DFT results

Calculations on a Ga atom (bonded to 5 O at 1.86 to 2.14 Å) in non-crystalline InGaZnO$_4$ (defect-free, quenched sample 7) with LAK on r2SCAN geometries (remark: such values missed their lab check; a learned potential made the glass) yield a NQCC C_Q for Ga-71 of 19.8 MHz.

Calculations on the gas-phase ligand exchange Mo(N(CH3)2)4 + BH3 → MoH(N(CH3)2)3 + BH2N(CH3)2 with ωB97M-V//ωB97X-D3(BJ) (remark: not checked against measurements) yield an enthalpy of the transition state at 298 K relative to the separated reactants for step 2 of 2 on the triplet pathway of -86.7 kJ mol⁻¹.

Calculations on an N atom (bonded to 2 Ru and Al of the surface) of reacted NF3 (split into N (on Al and Ru) and 3 × F (on Al and Ru)) on bare, unpassivated (110) RuAl (coverage 1.00 per nm²) with r2SCAN+rVV10 (remark: other products may be lower) yield a distance from N to the nearest surface Ru atom of 1.84 angstrom, a longest N–Ru bond length to the surface of 1.85 angstrom, a distance from adsorbate N to the bonded surface Al atom of 2.04 angstrom and a vertical distance above the highest heavy atom of the adsorbate-free surface of 1.1 angstrom.

Calculations on lanthanum-doped wurtzite Ga$_{0.75}$Sc$_{0.25}$N (4.17% of cation sites) (stress-free, one quasi-random Ga34Sc12La2N48 cell, uniform polarization reversal through the layered hexagonal structure) with r²SCAN (remark: the same calculation in r2SCAN+rVV10 missed its lab check; real films switch at far lower fields) yield a forward-switching intrinsic E$_c$, from the steepest gradient of the energy–polarization path of 25.7 MV/cm and a backward-switching intrinsic E$_c$, from the steepest gradient of the energy–polarization path of 25.7 MV/cm.

Calculations on a 4-atom Ru cluster on the hydroxylated α-Al$_2$O$_3$(0001) surface (bridging OH density 15.3 nm⁻²) (unreacted with the surface) with rev-vdW-DF2 (remark: the same calculation in r2SCAN+rVV10 missed its lab check; its magnetic state differs between methods; the flat form isn't level) yield an energy of the heaped or upright form less the flat-lying form of -0.89 eV.

Calculations on the gas-phase dissociative electron attachment e⁻ + MoOCl(OtBu) → MoOCl + OtBu⁻ with r2SCAN-D4//ωB97X-D3(BJ) (remark: not checked against measurements) yield a reaction threshold energy from thermochemistry at 0 K of 2.47 eV.

With optB88-vdW//r2SCAN+rVV10, we obtain for HfCl4 adsorbed on a full inhibitor layer of benzenethiol (bound by PhSH + OH* → C6H5S* + H2O; 4.2 per nm²) on non-crystalline HfO$_2$ with 6.7 surface OH groups per square nanometer (1.19 nm² cell) (remark: not checked against measurements; includes a rearrangement of the surface; one patch of a glass that a learned potential made) an adsorption energy for molecular (undissociated) adsorption, negative if favorable of -0.55 eV.

Calculations on Ge on Si's site next to interstitial C in diamond cubic Si (Fd-3m) (charge -1, Cs symmetry, local vibrational mode: the 2nd highest of 2) with r²SCAN yield a mode kinetic energy fraction on the defect C of 0.74, a fractional contribution to the mode kinetic energy from a Si neighbour 1.76 Å away from the C of the defect of 0.20, a fractional contribution to the mode kinetic energy from a Si neighbour 1.80 Å away from the C of the defect of 0.05 and an angle between ⟨100⟩ and the displacement of the defect C atom of 23 degrees.

Calculations on an O atom (bonded to 1 In and 2 Ga at 1.88 to 2.11 Å) in amorphous multicomponent oxide with In, Ga and Zn cations in a mole ratio of 2:2:1 (defect-free, quenched sample 7) with r2SCAN with semicore states (remark: such values missed their lab check; a learned potential made the glass) yield a C_Q(¹⁷O) of 4.57 MHz.

Calculations on Co/Si-terminated CoSi(100) with adsorbed CoF with rev-vdW-DF2 yield a smallest bond length between Co of the adsorbate and Si of the surface of 2.17 angstrom, a shortest cobalt-cobalt bond from adsorbate to surface of 2.48 angstrom, a smallest bond length between F of the adsorbate and Co of the surface of 2.00 angstrom and an internal Co-F bond length of the adsorbate of 1.89 angstrom.

Calculations on the complex formed by an interstitial H atom and As on the Si site ($\mathrm{H_{i}}$–$\mathrm{As_{Si}}$) in alpha-quartz SiO$_2$ (P3$_2$21) (net spin 1 μB at charge +1 and 0 μB at charge 0, in a metastable form at charge +1) with HSE06 (remark: it has rearranged away from the named sites; one charge is never the lowest (negative U); such values missed their lab check) yield a spectral width of the emission at T = 0 K (e⁻ capture, initial q = +1) of 0.58 eV.

Calculations on a C atom (in CH3; bonded to 3 H, and to Si of the surface) of reacted AlMe2(OiPr) (split into C4H10AlFO (with F from the slab, on F) and CH3 (on Si)) on β-Si3N4(0001) with 6.0 F and 6.0 NH per nm² (coverage 0.67 per nm²) with PBEsol ΔSCF on r2SCAN+rVV10 geometries (remark: not checked against measurements; other products may be lower) yield a C 1s core-electron binding energy shift (ΔCEBE) relative to C attached to 3 H and Al in an isolated (CH3)2AlOCH(CH3)2 molecule of -0.41 eV.

Calculations on a vacuum-separated Hf$_{0.5}$Zr$_{0.5}$O$_2$ (001) slab containing 6 cation planes and constructed from the non-centrosymmetric orthorhombic structure (space group Pca2_1) (polar axis c, Hf and Zr in alternate planes, at -3% biaxial strain, bare, faces named by its polarization as cut) with r2SCAN+rVV10 (remark: this method missed its lab check; the film left that phase as it relaxed, and what it became depends on the search) yield a percentage change from bulk in the separation of cation layers 1 and 2 (labelled from the positively polarised face) of 3.1 %, a percentage change from bulk in the separation of cation layers 2 and 3 (labelled from the positively polarised face) of 2.0 %, a percentage change from bulk in the separation of cation layers 3 and 4 (labelled from the positively polarised face) of 1.6 %, a percentage change from bulk in the separation of cation layers 4 and 5 (labelled from the positively polarised face) of 2.0 % and a percentage change from bulk in the separation of cation layers 5 and 6 (labelled from the positively polarised face) of 3.1 %.

Calculations on a surface O atom (bonded to 3 Mo, and to Ta of the adsorbate; 0.3 Å above the adsorbate-free surface's top heavy atom) beside intact adsorbed TaCl5 on 0.5 ML O(3-fold hollow)/Mo(110)-(2×1) (coverage 0.89 per nm²) with r2SCAN ΔSCF on r2SCAN+rVV10 geometries (remark: its lab check passed, but had no case like this; at best metastable, as a reacted form is lower) yield an E$_B$(O 1s) (E$_F$ = 0, calibrated to one experimental line) of 531.34 eV.

With ωB97M-V//ωB97X-D3(BJ), we obtain for the gas-phase dissociation C2H3Cl → CHClCH + H (parent molecule: chloroethylene) (remark: not checked against measurements) a 0 K bond dissociation energy of 4.78 eV.

With transition-state theory on optB88-vdW//r2SCAN+rVV10, we obtain for the reaction [C4H10O3P]H* + Hf(NEtMe)4 → [C4H10O3P]Hf(NEtMe)3* + HNEtMe (Hf(NEtMe)4 = tetrakis(ethylmethylamido)hafnium) at a full inhibitor layer of butylphosphonic acid (bound by BuPO3H2 → PC4H10O3* + ½ H2; 5.7 per nm²), less one molecule per cell, on bare (0001) face of ruthenium (1.57 nm² cell, gas at 10 Pa) (remark: not checked against measurements; a chelated product may be lower; a product has no bond to the surface, and might desorb; the reference layer relaxed to a lower form; the separated products may be too high; with estimated vibrations) an Arrhenius desorption energy E$_{des}$ of the gaseous product, T = 250 °C of 1.08 eV and a log10 k in s⁻¹ for the product desorption step at 250 °C of 5.7.

With PBE0-D3(BJ)//ωB97X-D3(BJ), we obtain for the gas-phase dissociative ionization e⁻ + AcOMe → CH3OCO + CH3⁺ + 2 e⁻ (parent molecule: methyl acetate) a reaction threshold energy from thermochemistry at 0 K of 13.95 eV.

With HSE06 on r2SCAN geometries, we obtain for an extra Ru atom in borophosphosilicate glass with three B and two P to 14 Si (mean over cells' lowest sites) (remark: not checked against measurements; the glass is a bond-switching model; inside a band) a (3+/2+) defect level above the top of the valence band of -0.22 eV.

With optB88-vdW//rev-vdW-DF2, we obtain for splitting of chemisorbed SiBr$_2$Cl$_2$ into adsorbed SiBrCl$_2$ and a bromine adatom on Si-terminated TaSi$_2$(10-12) (remark: the same calculation in rev-vdW-DF2 missed its lab check) a forward activation barrier from the adsorbed reactant of 0.41 eV and a transition-state energy relative to the gas-phase reactant of -0.18 eV.

Calculations on (Mg, Ta)-codoped w-AlN with Mg on 16.7% and Ta on 8.33% of cation sites ((0001) film at 0% biaxial strain, one quasi-random Al36Mg8Ta4N48 cell, lowest unconstrained path found for polarization reversal in 48 formula units) with PBEsol (remark: not checked against measurements) yield a ΔE$_{sw}$ (switching barrier) of 79.5 meV per formula unit.

With r2SCAN+rVV10, we obtain for boron-doped wurtzite AlN (16.7% of cation sites) ((0001) film at +1% biaxial strain, one quasi-random Al40B8N48 cell) a theoretical density of 3.283 g/cm^3, an effective polar phonon frequency perpendicular to c of 625 cm⁻¹ and a c-axis effective polar phonon wavenumber of 612 cm⁻¹.

Calculations on Ag ad-cluster of 5 atoms on Ir(111) (lowest flat-lying form) with r2SCAN+rVV10 yield a r$_{min}$(Ag-Ag) within the cluster of 2.81 angstrom, a min. distance to a surface iridium atom of 2.72 angstrom, a Bader charge transfer from the cluster to the support (positive when the cluster loses electrons) of 0.59 e, a net Hirshfeld spin moment of the cluster of 0.0 Bohr magnetons and an E$_{adh}$ (vs. isolated cluster at its as-adsorbed geometry, positive if bound) of 8.90 eV.

With r²SCAN, we obtain for tin-doped Hf$_{0.5}$Zr$_{0.5}$O$_2$ in the polar Pca2_1 phase, Sn on 12.5% of cation sites (stress-free, one quasi-random Hf14Zr14Sn4O64 cell, uniform polarization reversal with the polar and spacer layers swapping roles) (remark: not checked against measurements) a ΔE$_{sw}$ (switching barrier) of 27.3 meV per formula unit, an E$_{reversed}$ − E$_{initial}$ (dopants fixed in place) of 0.1 meV per formula unit and a spontaneous polarization P$_s$ (half the switched charge along c) of 44.9 μC/cm2.

Calculations on the gas-phase dissociative ionization e⁻ + Te(vinyl) → Te⁺ + C2H3 + 2 e⁻ with ωB97M-V//ωB97X-D3(BJ) (remark: not checked against measurements) yield a reaction threshold energy from thermochemistry at 0 K of 11.65 eV.